Calculated properties

C6H16ClN [P31c]; r2SCAN+rVV10; computed band gap 6.18 eV
Rb3Cu2VCl9 [P-3m1]; r2SCAN+U+rVV10; atomic volume 23.3 Å3/atom